DFT results

crystal, case, functional, remark, result
zircon-type HfSiO4, "fluorine–phosphorus complex (F_O–P_Si), charge +1, spin 1/2, about Cs symmetry, nucleus: O with 1 Si at 1.65 Å and 2 Hf at 2.16 to 2.24 Å, 2.57 Å from the atom with the most spin", HSE06, this charge is never the stable one, ¹⁷O HFC principal value A_ii (lowest in magnitude) -25.1 MHz; principal component of A(¹⁷O) with the second-largest magnitude -25.2 MHz; largest-magnitude principal value of the ¹⁷O hyperfine tensor -55.8 MHz; core-polarization contribution to the ¹⁷O isotropic hyperfine coupling constant 7.64 MHz
(0001) face of β-Si3N4 (6.0 OH + 6.0 NH per nm²) after adsorption of 2.7 HCl per nm², 1.50 nm² cell, r2SCAN+rVV10, "a rebuilt layer, which a real surface needn't reach; from a provisional projection; the starting surface has a lower form", "average H–N ICOHP of added H bonded to 1 N -8.62 eV; ICOBI bond index of the H–N bonds, averaged over added H with N coordination number 1 0.80"